First-principles data

formula & symmetry & case & method & calculated band gap [eV] \\
\hline
InHg$_{2}$CuS$_{4}$ & Cm, no. 8 & -3.6% biaxial strain in the (100) plane & HSE03 & 0.41 \\